[rev-vdW-DF2] amorphous SiO2 slab bearing 4.1 OH per square nanometer of surface, band of the Si-O stretch of OH bonded to Si (mixed with the Si-O stretch of O bonded to Hf and Si; the higher in wavenumber of 2 such; one mode per cell) at the reacting site after the step O-H* + O-HfBr3* → (O)2HfBr2* + HBr (earlier: HfBr4 binds at O-H and loses Br as HBr), A_cell = 1.5 nm² (remark: one small patch, and a learned potential made the glass; the product may have lower forms): average bond length for the stretching mode = 1.617 Å